formula; symmetry; system; theory; remark; surface formation energy [J/m²]
trigonal RbPtO6I; P312; (11-20)-oriented surface, 10.4-Å-thick slab; DFT-HSE06; -; 1.07
Cr4SnS8; F-43m; (110) surface, 10.6 Å film; HSE12s; doubtful: it includes the strain energy of another functional's geometry; 1.05
tetragonal Sn4GeSe5; I4; (100)-oriented surface, 13.9-Å-thick slab; DFT-PBEsol; -; 0.30
orthorhombic Cr4N; Fdd2; (010)-oriented surface, 6.9-Å-thick slab; DFT (LDA); doubtful: it includes the strain energy of another functional's geometry; 3.25